formula & space group & system & method & remark & result \\
\hline
Al2GaAs3 & Imm2 & - & vdW-DF2 & doubtful: it includes the strain energy of another functional's geometry & heat of formation -0.52 eV/atom \\
MoWSi$_4$ & P2, no. 3 & +3% biaxial strain in the (001) plane & PBEsol & - & volume per atom 13.8 Å³ per atom \\
AlScGaInO$_6$ & Cm, no. 8 & -1.2% biaxial strain in the (001) plane & PBEsol & - & CBM effective mass 0.34 m_0 \\
TaNbW2C2N2 & Pmm2 & +4.5% biaxial strain in the (001) plane, other dimensions held & r2SCAN & - & average distance from each atom to its closest neighbor 2.256 Å; shortest Ta–X distance (X in the first shell) 2.227 Å; maximum distance from Ta to its first-shell neighbors 2.304 Å \\
B$_2$NP & R3m, no. 160 & - & LDA & - & Voigt–Reuss–Hill shear modulus 198.0 GPa; polycrystalline Young's modulus (Hill) 460.1 GPa; c$_{11}$ 467.5 GPa; c$_{12}$ 89.59 GPa; c$_{13}$ 77.74 GPa \\
Mo$_4$Te$_7$S & Cm, no. 8 & +1.5% biaxial strain in the (001) plane & HSE06@PBE & - & theoretical VBM–CBM gap 1.02 eV \\
zinc silicon nitride (ZnSiN$_2$) & R3m, no. 160 & +0.5% biaxial strain in the (0001) plane & GW (G0W0 from PBE) & - & theoretical VBM–CBM gap 1.72 eV \\
AlV$_3$ & Pm-3n, no. 223 & - & PBEsol & - & volume per atom 13.5 Å³ per atom \\